Simulation summary

BaS4Ti [C2/c] (+1% biaxial strain in the (100) plane) was studied in r2SCAN, where its calculated electronic band gap equals 1.59 eV.

Within LC-ωPBE, Ag2AuBr2I3 [P-1] (on the lattice of K2AuI3Br2) is found to have a calculated electronic band gap of 4.71 eV.

Within HSEsol, Ge2Sb2Se5 [Cm] (+0.5% uniaxial strain along [100]) (remark: doubtful: the cells may differ in a second way, such as a distortion that only some of them made, so their differences needn't come from the stated change) is found to have a calculated electronic band gap of 0.25 eV.

CdPbSe6Sn4 [P2/m] was studied in HSE06, where its calculated electronic band gap equals 0.00 eV.

Within HSE06, Ta2Nb7 [C2/m] is found to have a calculated electronic band gap of 0.00 eV.

Within r²SCAN+rVV10, Br2SSr2 [R-3m] is found to have a calculated electronic band gap of 3.96 eV.

Sb3Sn [R-3m] (+2% uniaxial strain along [11-20]) was studied in PBEsol, where its calculated electronic band gap equals 0.00 eV.

rock-salt OZn [Fm-3m] (+1.5% uniaxial strain along [001], other dimensions held) was studied in PBEsol, where its calculated electronic band gap equals 0.79 eV. Measurements on unstrained OZn (adamantine, P63mc) find a band gap of 3.3 eV (300 K).

Ag6BiPS6 [R3] was studied in LDA, where its calculated electronic band gap equals 0.92 eV.

C11H8BrN3O [P-1] (at 2 GPa) was studied in LDA, where its calculated electronic band gap equals 1.95 eV.

Cs2F6RhTl [Fm-3m] was studied in WC, where its calculated electronic band gap equals 1.82 eV.

Within r2SCAN, MoNi3 [R-3m] (on the lattice of MoPd3) is found to have a calculated electronic band gap of 0.00 eV.

Within optB88-vdW, SeSnTe [P21/m] is found to have a calculated electronic band gap of 0.00 eV.

Within WC, AlN6Sc5 [P4/mmm] is found to have a calculated electronic band gap of 0.00 eV.

tetragonal CHN [I4mm] was studied in r²SCAN+D3(BJ), where its calculated electronic band gap equals 7.08 eV.

Within HISS, C6Ge3Ta2Ti [P3m1] is found to have a calculated electronic band gap of 0.00 eV.